Computed values

- PbCdSeTe (space group R3m), +3% uniaxial strain along [11-20]: PBEsol energy relative to the unstrained cell 3.795 meV/atom, uniaxial stress, positive in tension 1.487 GPa